Y$_{2}$HfGa$_{5}$ (space group I4mm, no. 107) by PET-OMat-S (machine-learned potential) → minimum optical phonon frequency ω$_{min}$ at the Γ point (imaginary modes negative) 47.09 cm^-1
CaLaIrGa (space group Amm2) by DFT-r2SCAN → ρ 7.357 g cm⁻³, mean nearest-neighbour distance 2.811 angstrom, a-axis lattice constant 4.010 angstrom, lattice parameter b 4.248 angstrom, lattice parameter c 11.68 angstrom, ⟨d⟩ from the Ga site to its 2 NNs 2.578 angstrom
ordered Cd$_{0.75}$Zn$_{0.25}$Se (space group P$\bar{4}$m2, no. 115) by evGW0@r2SCAN → calculated bandgap 1.7 eV
Sc$_{2}$FePd (space group P4/mmm, no. 123) by DFT-HSE06 → formation enthalpy -0.4 eV atom⁻¹
ZrAgZn$_{2}$ (space group Fm$\bar{3}$m, no. 225) by PBEsol+SOC (remark: without LO-TO splitting) → top zone-centre optical mode 214 cm^-1
Zn$_{4}$As$_{2}$IBr (space group I$\bar{4}$, no. 82), biaxial ε$_{∥}$ = -0.8%, (100) plane by MACE-MPA-0 (machine-learned potential) → volume per atom 27 Å³ per atom
WTa$_{2}$Al (space group P4$_{2}$/mmc, no. 131) by PET-OMAD-S (machine-learned potential) (remark: doubtful: the cell is unstable against strain in DFT) → elastic modulus C$_{44}$ 68.57 GPa, polycrystalline Poisson's ratio ν (Hill average) 0.306, polycrystalline P-wave velocity 4.607 km/s, aggregate shear-wave velocity V$_{S}$ 2.437 km/s, Debye temperature Θ$_{D}$ from the average sound velocity 319.4 K
Au$_{3}$Cu (space group P4/mmm, no. 123) by EAM (force field) (remark: without LO-TO splitting) → top zone-centre optical mode 179 cm^-1
PdAu3N (space group Pm-3m) by DFT-HSE06 → minimum optical phonon frequency ω$_{min}$ at the Γ point (imaginary modes negative) 65.26 cm^-1
Mg$_{2}$LuAg (space group F$\bar{4}$3m, no. 216) by rev-vdW-DF2 → calculated bandgap 0.0 eV
Cd$_{5}$OSe$_{4}$ (space group I$\bar{4}$m2, no. 119) by DFT-r2SCAN → volume per atom 26 Å³ per atom
Li$_{2}$AgAs (space group P6$_{3}$/mmc, no. 194) by HSEsol → volume per atom 17 Å³ per atom